DFT (PBEsol) gives grain boundary diffusion of Co along the Σ5 (210)[001] symmetric tilt grain boundary in fcc Ir (remark: the same calculation in r2SCAN missed its lab check) a segregation energy, E_seg, with respect to the most stable bulk site in Ir (negative for attraction) of -0.21 eV.